Within r2SCAN, orthorhombic BMn2 is found to have a density of 7.29 g/cm³, an E_hull (compound itself excluded from the hull) of 37 meV per atom, an atomisation energy per atom of 4.49 eV per atom and a DOS(E_F) of 0.22 per eV per atom. As measured, it has a density of 7.19 g/cm³ (orthorhombic, FeCrB type, single crystal, X-ray diffraction).
Ba3O7Ti2 (I4/mmm) was studied in r2SCAN, where its density equals 6.01 g/cm³, its E_hull (compound itself excluded from the hull) equals 8 meV per atom and its atomisation energy per atom equals 6.26 eV per atom.